4H-SiC, substitutional manganese on the carbon site, 4H polytype, quasi-cubic (k) C site, charge +2, 3 unpaired electrons, Mn relaxed off the site, like an interstitial beside a vacancy; HSE06 (partly with r²SCAN force constants) + T-matrix (remark: not checked against measurements; the defect's scattering is probably a little low; a weak resonance can come from the cell's size; leaves out scattering by the defect's spin or reorientation; from a small supercell, whose images affect the defect strongly); frequency of resonant phonon scattering 4.1 THz